{"formula": "NbO2", "sg": "I41/amd", "xc": "PBEsol+DMFT", "largest long-lived d-shell local moment in the paramagnetic state [μ_B]": 0.038, "largest unscreened (instantaneous) d-shell local moment [μ_B]": 1.463, "quasi-particle mass in units of the bare band mass": 1.104}
{"formula": "Fe2PtPd", "sg": "Pmmm", "xc": "PBEsol+DMFT", "largest long-lived d-shell local moment in the paramagnetic state [μ_B]": 2.632, "largest unscreened (instantaneous) d-shell local moment [μ_B]": 2.837}
{"formula": "Co3Al2", "sg": "R-3m", "case": "-0.8% [0001] uniaxial strain", "xc": "PBEsol+DMFT", "largest long-lived d-shell local moment in the paramagnetic state [μ_B]": 0.516, "largest unscreened (instantaneous) d-shell local moment [μ_B]": 1.467, "quasi-particle mass in units of the bare band mass": 1.890}
{"formula": "RhNi3Cu4", "sg": "I4/mmm", "case": "pressure: 5 GPa", "xc": "PBEsol+DMFT", "largest long-lived d-shell local moment in the paramagnetic state [μ_B]": 0.364, "largest unscreened (instantaneous) d-shell local moment [μ_B]": 1.136, "quasi-particle mass in units of the bare band mass": 1.855}
{"formula": "CsRb2RhO4", "sg": "I-4m2", "xc": "PBEsol+DMFT", "largest long-lived d-shell local moment in the paramagnetic state [μ_B]": 0.698, "largest unscreened (instantaneous) d-shell local moment [μ_B]": 1.525}
{"formula": "C11H15CuCl2N2O2", "sg": "P1", "case": "keeping the C11H15AuCl2N2O2 lattice", "xc": "PBEsol+DMFT", "largest long-lived d-shell local moment in the paramagnetic state [μ_B]": 0.044, "largest unscreened (instantaneous) d-shell local moment [μ_B]": 0.741}
{"formula": "MnCoCl3I", "sg": "P1", "xc": "PBEsol+DMFT", "remark": "not the ground state", "largest long-lived d-shell local moment in the paramagnetic state [μ_B]": 4.838, "largest unscreened (instantaneous) d-shell local moment [μ_B]": 4.854}
{"formula": "FeRh4AuGa2", "sg": "P4/mmm", "case": "-3% isotropic strain within the (001) plane", "xc": "PBEsol+DMFT", "largest long-lived d-shell local moment in the paramagnetic state [μ_B]": 2.767, "largest unscreened (instantaneous) d-shell local moment [μ_B]": 2.957}
{"formula": "Mo2N", "sg": "I41/amd", "case": "+3.6% shear strain between [110] and [001]", "xc": "PBEsol+DMFT", "largest long-lived d-shell local moment in the paramagnetic state [μ_B]": 0.136, "largest unscreened (instantaneous) d-shell local moment [μ_B]": 1.735, "quasi-particle mass in units of the bare band mass": 1.148}
{"formula": "Ca3NiMnO6", "sg": "R-3c", "case": "-3.6% biaxial strain in the (11-20) plane, other dimensions held", "xc": "PBEsol+DMFT", "remark": "not the ground state", "largest long-lived d-shell local moment in the paramagnetic state [μ_B]": 2.894, "largest unscreened (instantaneous) d-shell local moment [μ_B]": 3.093}
{"formula": "Ti2MoIr2CoAl2", "sg": "P-4m2", "xc": "PBEsol+DMFT", "largest long-lived d-shell local moment in the paramagnetic state [μ_B]": 0.423, "largest unscreened (instantaneous) d-shell local moment [μ_B]": 1.758, "quasi-particle mass in units of the bare band mass": 1.365}
{"formula": "ordered Ti2Ga0.5Al0.5N", "sg": "P-6m2", "xc": "PBEsol+DMFT", "largest long-lived d-shell local moment in the paramagnetic state [μ_B]": 0.077, "largest unscreened (instantaneous) d-shell local moment [μ_B]": 1.554, "quasi-particle mass in units of the bare band mass": 1.165}
{"formula": "NiOF3", "sg": "C2/m", "case": "-1.6% [010] uniaxial strain", "xc": "PBEsol+DMFT", "largest long-lived d-shell local moment in the paramagnetic state [μ_B]": 1.862, "largest unscreened (instantaneous) d-shell local moment [μ_B]": 1.897}
{"formula": "FeMnO3", "sg": "P21/m", "xc": "PBEsol+DMFT", "largest long-lived d-shell local moment in the paramagnetic state [μ_B]": 3.780, "largest unscreened (instantaneous) d-shell local moment [μ_B]": 3.810}
{"formula": "MnFe3N4", "sg": "Pmm2", "xc": "PBEsol+DMFT", "largest long-lived d-shell local moment in the paramagnetic state [μ_B]": 1.074, "largest unscreened (instantaneous) d-shell local moment [μ_B]": 2.198, "quasi-particle mass in units of the bare band mass": 1.823}
{"formula": "Co3Al3Si", "sg": "R-3m", "xc": "PBEsol+DMFT", "largest long-lived d-shell local moment in the paramagnetic state [μ_B]": 0.231, "largest unscreened (instantaneous) d-shell local moment [μ_B]": 1.311, "quasi-particle mass in units of the bare band mass": 1.480}
{"formula": "C12H14MnN4O14", "sg": "P-1", "case": "pressure: 1.5 GPa", "xc": "PBEsol+DMFT", "largest long-lived d-shell local moment in the paramagnetic state [μ_B]": 4.724, "largest unscreened (instantaneous) d-shell local moment [μ_B]": 4.753}
{"formula": "CoPt2Ni6", "sg": "C2/m", "xc": "PBEsol+DMFT", "largest long-lived d-shell local moment in the paramagnetic state [μ_B]": 1.252, "largest unscreened (instantaneous) d-shell local moment [μ_B]": 1.761, "quasi-particle mass in units of the bare band mass": 2.276}
{"formula": "FeRhPt4", "sg": "Amm2", "case": "on the lattice of FeRhNi4", "xc": "PBEsol+DMFT", "largest long-lived d-shell local moment in the paramagnetic state [μ_B]": 1.951, "largest unscreened (instantaneous) d-shell local moment [μ_B]": 2.417}
{"formula": "Lu3MoO", "sg": "R-3c", "xc": "PBEsol+DMFT", "largest long-lived d-shell local moment in the paramagnetic state [μ_B]": 0.229, "largest unscreened (instantaneous) d-shell local moment [μ_B]": 1.843, "quasi-particle mass in units of the bare band mass": 1.142}
{"formula": "CrIr2", "sg": "I4/mmm", "case": "keeping the CrPt2 lattice", "xc": "PBEsol+DMFT", "largest long-lived d-shell local moment in the paramagnetic state [μ_B]": 0.563, "largest unscreened (instantaneous) d-shell local moment [μ_B]": 2.141, "quasi-particle mass in units of the bare band mass": 1.298}
{"formula": "Fe3Al2", "sg": "Fdd2", "xc": "PBEsol+DMFT", "largest long-lived d-shell local moment in the paramagnetic state [μ_B]": 1.309, "largest unscreened (instantaneous) d-shell local moment [μ_B]": 2.088, "quasi-particle mass in units of the bare band mass": 2.933}
{"formula": "WMoIr2Co4", "sg": "Amm2", "xc": "PBEsol+DMFT", "largest long-lived d-shell local moment in the paramagnetic state [μ_B]": 0.363, "largest unscreened (instantaneous) d-shell local moment [μ_B]": 1.769, "quasi-particle mass in units of the bare band mass": 1.516}
{"formula": "spinel ZnTi2O4", "case": "+1% isotropic strain within the (111) plane", "xc": "PBEsol+DMFT", "largest long-lived d-shell local moment in the paramagnetic state [μ_B]": 0.426, "largest unscreened (instantaneous) d-shell local moment [μ_B]": 1.358, "quasi-particle mass in units of the bare band mass": 1.734}